| Formula | Case | Method | Remark | Barrier to diffusion (highest point of the easiest path through the glass, relative to the lowest site, median over 5 cells) [eV] |
|---|---|---|---|---|
| TiSi<sub>2</sub>O<sub>6</sub> (amorphous) | one Kr atom | rev-vdW-DF2 on r2SCAN+rVV10 geometries | not checked against measurements; a learned potential made the glass; in some cells counted from a lower form of the glass | 2.21 |